Simulation summary

formula & space group & method & result & measured \\
\hline
Ir3 Mg4 Zn1 & I4/mmm & DFT (r2SCAN) & interband ε2 (0.5 eV) 55; interband ε2 (0.75 eV) 59; interband ε2 (1 eV) 43; interband ε2 (1.25 eV) 34; interband ε2 (1.5 eV) 30; interband ε2 (2 eV) 18 & - \\
Se4 Ti1 V2 & C2/m & DFT (r2SCAN) & mean Bader charge (Ti) 1.63 e; mean Bader charge (V) 1.27 e; mean Bader charge (Se) -1.04 e & - \\
Co1 F6 K2 Zn1 & P4/mmm & r2SCAN+U & formation energy -2.77 eV/atom & - \\
La2 O11 Ti4 & C2/c & r2SCAN shifted to the HSE06 gap & refractive index at 589 nm (nearly perpendicular to the bc plane) 2.16; refractive index at 589 nm (along b) 2.20; refractive index at 589 nm (at 9° from c) 2.22 & - \\
Mn1 Nb1 O6 Ta1 & P4$_{2}$nm & r2SCAN+U shifted to the HSE06 gap & refractive index at 589 nm (across c) 2.44; refractive index at 589 nm (along c) 2.42 & - \\
ClO$_{2}$ (chlorine(IV) oxide) & Pbca & r2SCAN+rVV10 & volume 15.1 Å³/atom & - \\
Ir1 Os1 P2 Rb1 & I$\bar{4}$m2 & DFT (r2SCAN) & field gradient Vzz (Rb) -4.02 ×10²¹ V/m²; field gradient's asymmetry (Rb) 0.00; quadrupole coupling size (Rb) 13.0 MHz; highest NQR line (Rb) 6.49 MHz; field gradient Vzz (P) -4.12 ×10²¹ V/m²; field gradient's asymmetry (P) 0.76 & - \\
BiSeI (bismuth selenide iodide) & P2$_{1}$/m & r2SCAN+rVV10 & formation energy -0.48 eV/atom & BiSeI (Pnma): formation enthalpy -27.2 kcal/mol, or -0.393 eV/atom (vapour pressure measurement) \\